| Formula | Symmetry | System | Theory | Remark | Result | experimental value |
|---|---|---|---|---|---|---|
| CdZn2S2Se | I-4m2 | - | SOGGA | - | volume 21.8 Å³ per atom | - |
| Cu3GaS4 | I-42m | - | HSE | - | bulk modulus 82 GPa | - |
| VMo2S4 | C2/m | - | r²SCAN | not the ground state | net moment 0.39 μB per atom | - |
| Ba3Mg2As4 | C2/m | - | r2SCAN+SOC | - | volume 29.7 Å³ per atom | - |
| ordered HgSi0.5Ge0.5Te | Pm | - | LDA | - | density of states within about 0.4 eV of the Fermi level 0.312 states/eV per atom; highest zone-centre vibration of the computed cell 237.7 cm⁻¹ | - |
| MoAl2 | Pmmn | - | HSE | - | calculated band gap 0.00 eV | MoAl2 (phase not stated): band gap = 0 eV (metallic, no gap) |
| RbGaH4 | F-43m | (111)-plane biaxial strain: -0.5% | r²SCAN | - | volume 17.8 Å³ per atom | - |
| Ta3Ru | Immm | - | MS0 | - | volume 16.4 Å³ per atom | - |
| CoNi2 | I4/mmm | - | SevenNet-0 (machine-learned potential) | - | elastic constant C44 105.2 GPa; Poisson's ratio (Hill average) 0.338; longitudinal speed of sound in a polycrystal 5.756 km/s; transverse speed of sound in a polycrystal 2.850 km/s; elastic Debye temperature 429.6 K | - |
| C15 NbCr2 | Fd-3m | under uniaxial strain of +1.6% in the [001] direction, other dimensions fixed | HISS+SOC | - | calculated band gap 0.00 eV | - |
| Cu2ZnBr4 | P-42m | under an applied pressure of 3 GPa | HSE | - | lattice constant a 5.546 Å; lattice constant c 5.431 Å; density 5.090 g/cm³; mean distance to the nearest neighbour 2.415 Å; shortest distance from Br to its first shell of neighbours 2.410 Å; longest distance from Br to its first shell of neighbours 2.430 Å | - |
| LuZn2In | Fm-3m | - | LDA | without LO-TO splitting | top optical phonon 159 cm⁻¹ | - |